First-principles data

crystal	symmetry	case	method	energy of formation [eV]
monoclinic CaH2O7P2	C2/c, no. 15	V(Ca)[0] defect, Ca-rich	r²SCAN	12.4
quasi-skutterudite Rh4Sn13Sr3	Pm-3n, no. 223	V(Sn)[0] defect, site 2a at 0 0 0, Sn-rich	r²SCAN	0.0
tetragonal Cu2LaO2Te2Y	P4mm, no. 99	V(Te)[0] defect, site 1a at 0 0 0.44, Te-rich	r²SCAN	2.1
VOF3	P21/c	neutral V vacancy, V-rich	r2SCAN+rVV10	14.9
Co3Al3Si4	Im-3m	neutral Al vacancy, Al-rich	r²SCAN	2.3
trigonal CHf2N4	P-3m1, no. 164	V(N)[0] defect, site 2c at 0 0 0.15, N-rich	r²SCAN	3.5
aluminate sodalite Al6Ca4O12Te	-	V(Ca)[0] defect, Ca-rich	r²SCAN	8.3
triclinic Ba2F18Ni7	P-1, no. 2	V(Ni)[0] defect, site 2i at 0.39 0.28 0.38, Ni-rich	r2SCAN+U	6.4